Computed values

| crystal | theory | remark | energy change on adsorbing an isolated atom on the surface (negative if bound) [eV] |
|---|---|---|---|
| single copper adatom on copper (100) with silicon on a quarter of the top-layer lattice sites | r²SCAN+rVV10 | this method missed its lab check on metal adatoms; the added element's arrangement is assumed | -3.381 |